formula; symmetry; functional; static dielectric constant; measured
Ca2Cu(PO4)2; P-1; r²SCAN and HSE06; 7; -
triclinic AlKH4P4O14; P-1, no. 2; r²SCAN and r²SCAN+rVV10; 5; -
rhombohedral IrBa3NaO6; R-3c, no. 167; PBEsol+U; 17; -
LiMnO(PO4); P-1; r²SCAN+U and HSE06; 16; -
orthorhombic ZnSr2P2; Ibam, no. 72; r²SCAN and r²SCAN+rVV10; 18; -
cubic TiBa4P4; P-43n, no. 218; r²SCAN and r²SCAN+rVV10; 18; -
triclinic GaPOS3; P1, no. 1; r²SCAN; 7; -
monoclinic barium peroxide (BaO2); C2/c, no. 15; r²SCAN; 16; BaO2 (I4/mmm): static permittivity 10.7 (298 K, at 2 MHz)
BaYCuSe3; Cmcm; r²SCAN and r²SCAN+rVV10; 14; -
monoclinic NbSeBr3; P2/c, no. 13; r²SCAN and r²SCAN+rVV10; 7; -
eitelite Na2MgC2O6; -; r²SCAN; 7; -
clinoenstatite (MgSiO3); P21/c; r²SCAN; 7; static permittivity 6 (clinoenstatite)
CsGeB3O7; Pna21; r²SCAN; 6; -
rhombohedral GaInMgO4; R3m, no. 160; r²SCAN; 9; -
orthorhombic CuLaSrTe2S; Cmcm, no. 63; r²SCAN and r²SCAN+rVV10; 17; -
B1 lithium bromide; -; r²SCAN; 14; static permittivity 13.2 (single crystal, 293 K, at 1 kHz)